DFT results

Calculations on Fe₇Ge in I4/mmm with r2SCAN yield a largest atomic moment of 2.91 μB, a magnetisation of 2.23 T, a size of the spin polarisation at Fermi level of 32 % and a lead of parallel spins over the best other order of 49 meV per magnetic atom.

Calculations on antipovite (Cu₅O₁₀P₂) with r²SCAN+U yield a largest atomic moment of 0.70 μB, a magnetisation of 0.00 T and a lead of parallel spins over the best other order of -16 meV per magnetic atom.

Calculations on Ga₃Fe₃Tc₂ in Immm with r2SCAN yield a largest atomic moment of 2.67 μB, a magnetisation of 0.00 T, a size of the spin polarisation at Fermi level of 0.00 % and a lead of parallel spins over the best other order of -24 meV per magnetic atom.

Calculations on Al₂Fe₃V in P3̄m1 with r2SCAN (remark: the magnetic order is undecided) yield a largest atomic moment of 2.03 μB, a magnetisation of 0.00 T and a size of the spin polarisation at Fermi level of 0.00 %.